According to r2SCAN meta-GGA, Li₂MgSiTe₄ in #121 (+2% [100] uniaxial strain, lateral dimensions fixed) has an ε(0) of 8.